First-principles data

At the DFT (r2SCAN) level, LuBiO4 (space group #13) shows an avg. NN distance at the Lu site (8 neighbors) of 2.321 angstrom.